DFT results

MgCa5S6 (space group C2/m); SG4; hole eff. mass (directional harmonic avg.): 0.487 m₀
Sr2CaPd3Sb4 (space group C222), In substituting for Pd (8-fold site), 1 in 9; r2SCAN-L; D(E) averaged from about 0.4 eV below to about 0.4 eV above E_F: 0.383 states/eV per atom
Zr2Si (space group I4/mmm), (100) surface, 7.7 Å film; r2SCAN+rVV10; E_vac − E_F: 3.59 eV
AgAuBaGe2 (space group I-4m2), neutral Ge monovacancy, 25-atom supercell, referenced to the pure elements; MACE-MPA-0 (machine-learned potential); defect formation energy: 1.10 eV